{"compound": "Pb4Te3Se", "space_group": "R3m", "method": "DFT-PBEsol", "volumetric mass density [g cm⁻³]": 8.213, "average nearest-neighbor distance [angstrom]": 3.067, "a-axis lattice constant [angstrom]": 9.022, "c [angstrom]": 11.10, "mean bond length between the Pb site and its 6 nearest neighbours [angstrom]": 3.199}
{"compound": "L12 AuCu3", "space_group": "Pm-3m", "system": "biaxially strained by -1.6% in the (001) plane", "method": "DFT-r2SCAN", "volumetric mass density [g cm⁻³]": 12.46, "average nearest-neighbor distance [angstrom]": 2.601, "distance from gold to the closest atom in its first coordination shell [angstrom]": 2.601, "maximum distance from Au to its first-shell neighbors [angstrom]": 2.651, "relative change in the (001) interplanar spacing [%]": 2.191}
{"compound": "trigonal Au2CuClBr2", "space_group": "P3m1", "method": "DFT-PBE", "volumetric mass density [g cm⁻³]": 8.270, "average nearest-neighbor distance [angstrom]": 2.728, "a-axis lattice constant [angstrom]": 3.830, "c [angstrom]": 10.32, "mean bond length between the Au site and its 6 nearest neighbours [angstrom]": 2.895}
{"compound": "fcc Co", "method": "DFT-PBE", "remark": "doubtful", "volumetric mass density [g cm⁻³]": 9.447, "average nearest-neighbor distance [angstrom]": 2.447, "a-axis lattice constant [angstrom]": 3.460, "mean bond length between the Co site and its 12 nearest neighbours [angstrom]": 2.447, "observed": "density = 8.8 g/cm³ (fcc, 298 K), a = 3.554 Å (fcc, powder, in Co-W compact annealed at 800 C, X-ray diffraction)"}